At the HSE06 level, Zn2SnO4 in P4122 shows a calculated E_gap of 3.26 eV.

At the r²SCAN+U level, orthorhombic SrCu₂O₃ in #65 shows a calculated E_gap of 1.68 eV.